Calculated properties

Ba2 Cr1 Mn1 O6 (space group #123) by r2SCAN (remark: not the ground state) => DOS within ~0.2 eV of E<sub>F</sub> 0.387 states/eV per atom, spin polarisation of the electronic states near the Fermi level 100 %, max. atomic spin moment m<sub>s</sub> 2.707 μ_B